| crystal | space group | method | mixing energy relative to InGaSSe$_{2}$ and AlInSSe$_{2}$ in the Cc structure [meV/atom] |
|---|---|---|---|
| GaIn$_{2}$AlS$_{2}$Se$_{4}$ | P1 | AM05 | 0.514 |